Computed values

When Ti4BiSb (I4mm) is calculated with r²SCAN, the real part of the dielectric function at 633 nm is 1.7 and the imaginary part of the relative permittivity at 633 nm is 16.
When Y2Pd3AuSi4 (No. 115) is calculated with r²SCAN, the real part of the dielectric function at 633 nm is -3.3 and the imaginary part of the relative permittivity at 633 nm is 12.
When SrPtCd (No. 62) is calculated with r²SCAN, the real part of the dielectric function at 633 nm is -2.5 and the imaginary part of the relative permittivity at 633 nm is 14.
We ran r²SCAN on Sr2LaAg2 (No. 127) and found that its real part of the dielectric function at 633 nm is -5.9 and its imaginary part of the relative permittivity at 633 nm is 13.
When AsP (No. 156) is calculated with r2SCAN+rVV10, the real part of the dielectric function at 633 nm is 14 and the imaginary part of the relative permittivity at 633 nm is 3.1.
We ran r2SCAN+rVV10 on CsRbPo4 (No. 123) and found that its real part of the dielectric function at 633 nm is -7.7 and its imaginary part of the relative permittivity at 633 nm is 0.66.
We ran r²SCAN on Ca5Au6In (No. 71) and found that its real part of the dielectric function at 633 nm is -11 and its imaginary part of the relative permittivity at 633 nm is 9.7.
When Mg5AuIn4 (No. 123) is calculated with r²SCAN, the real part of the dielectric function at 633 nm is -29 and the imaginary part of the relative permittivity at 633 nm is 16.
When TiSe2 (No. 186) is calculated with r2SCAN+rVV10, the real part of the dielectric function at 633 nm is -0.74 and the imaginary part of the relative permittivity at 633 nm is 8.7.
When La3Ag4Zn2 (C2/m) is calculated with r²SCAN, the real part of the dielectric function at 633 nm is -12 and the imaginary part of the relative permittivity at 633 nm is 10.
We ran r²SCAN on CaPd2Ge2 (No. 129) and found that its real part of the dielectric function at 633 nm is -12 and its imaginary part of the relative permittivity at 633 nm is 11.
When Ti4Ta2Si3C3 (No. 15) is calculated with r²SCAN, the real part of the dielectric function at 633 nm is 2.6 and the imaginary part of the relative permittivity at 633 nm is 16.